Simulation summary

compound; space group; case; functional; remark; result
PtCs₂C₂; No. 164; +3% uniaxial strain parallel to [0001]; PBEsol; doubtful; mh* (harmonic average over directions) 0.459 m_0
Ba3Si2; P43212; -; PBE+D3(BJ); -; "mh* (harmonic average over directions) 0.978 m_0; GH 17.44 GPa; polycrystalline Young's modulus (Hill) 44.67 GPa; elastic constant C11 53.27 GPa; elastic constant C12 20.13 GPa"
AlGaCu₂O₄; No. 164; -; rSCAN; doubtful; mh* (harmonic average over directions) 4.138 m_0
In₂BAlN₄; No. 82; +2% equibiaxial strain in (001); PBEsol; doubtful; mh* (harmonic average over directions) 0.405 m_0
CuI; -; sheet; PBEsol; doubtful; mh* (harmonic average over directions) 0.783 m_0
rubidium telluride; No. 194; pressurized to 4.5 GPa; PBE; -; mh* (harmonic average over directions) 0.386 m_0
Mo₄SSe₇; No. 156; -1.5% (0001) biaxial strain, out-of-plane dimension fixed; GFN1-xTB (tight binding); doubtful: it relaxed to a cell whose proportions differ from the given one's by over 8%; "mh* (harmonic average over directions) 1.457 m_0; E_strain 4.552 meV/atom; mean in-plane stress σ∥ (positive = tensile) -2.517 GPa"
Ti₂ZnMgO₆; No. 146; -; WC; doubtful; mh* (harmonic average over directions) 2.034 m_0